DFT results

CH3OH* → CH2OH* + H* on Rh(111) already carrying 7.0 × 10¹⁴ Cl adatoms/cm² (1.01 nm² cell) was studied in optB88-vdW//rev-vdW-DF2 (remark: not checked against measurements), where its ΔEr (each adsorbed species calculated separately) equals 0.56 eV.